Calculated properties

| Compound | System | Functional | Remark | ¹¹⁵In NQCC (C_Q) [MHz] | Electric-field-gradient (EFG) asymmetry η |
|---|---|---|---|---|---|
| amorphous InGaZnO4 (a-InGaZnO4) | In atom (bonded to 6 O; to 5 O without the defect; 3.86 Å from the defect) at interstitial H (charge -1; as H on metal; nearest metals In at 1.7 Å, Ga at 1.9 Å, Ga at 2.9 Å, In at 3.4 Å and In at 3.5 Å) | r2SCAN meta-GGA | such values missed their lab check, which had only other elements; a learned potential made the glass; usually not the lowest form at this charge | -190 | 0.33 |